crystal	space group	method	compression modulus [GPa]
BaB6	Pm-3m	r2SCAN meta-GGA	150